Simulation summary

PdPbF₆ in R3̄, No. 148 by MS2 (remark: doubtful: it includes the strain energy of another functional's geometry) => enthalpy of formation -1.77 eV/atom
NaGa₄ in I4/mmm, No. 139 by MACE-MPA-0 (machine-learned potential) => enthalpy of formation -0.16 eV/atom
ordered Sr₀.₇₅Ca₀.₂₅S in P4/mmm, No. 123 by HSE06 => enthalpy of formation -2.29 eV/atom
Zr3Ni2Ga in P4/mmm by WC (remark: doubtful: it includes the strain energy of another functional's geometry) => enthalpy of formation -0.43 eV/atom
CaWS4 in I41/a by vdW-DF3-opt1 => enthalpy of formation -1.05 eV/atom
AlB₂P₂As in I4̄m2, No. 119 by PET-OMat-S (machine-learned potential) => enthalpy of formation -0.18 eV/atom
In₄GaAs₄Sb in R3m, No. 160 by SevenNet-l3i5 (machine-learned potential) => enthalpy of formation -0.20 eV/atom
Fr₂AuScBr₂Cl₄ in I4/mmm, No. 139 by r²SCAN+SOC => enthalpy of formation -1.86 eV/atom
PtTe₂ in I4/mmm, No. 139 by HSE06 (remark: doubtful: it includes the strain energy of another functional's geometry) => enthalpy of formation 0.15 eV/atom; vs measured: PtTe2 (P-3m1): formation enthalpy = -14 kcal/mol (298 K)
Cu3TaSe2Te2 in Cmm2 by PET-OMAD-S (machine-learned potential) => enthalpy of formation -0.34 eV/atom
Sb8Te3S9 in Pm by rVV10 => enthalpy of formation -0.30 eV/atom
RbAgH3 in I4/mmm by PET-OMat-S (machine-learned potential) => enthalpy of formation 0.00 eV/atom
Hg5Se2Te3 in R3m by PBEsol+D3(BJ) (remark: doubtful: it includes the strain energy of another functional's geometry) => enthalpy of formation -0.06 eV/atom
Na₂In₂Se₃Te in C2, No. 5 by r2SCAN => enthalpy of formation -0.94 eV/atom
Sc₂SSe₂ in R3̄m, No. 166 by r²SCAN+D3(BJ) => enthalpy of formation -2.03 eV/atom
Co₆ZnGaPb₄ in P6/mmm, No. 191 by PBEsol => enthalpy of formation 0.27 eV/atom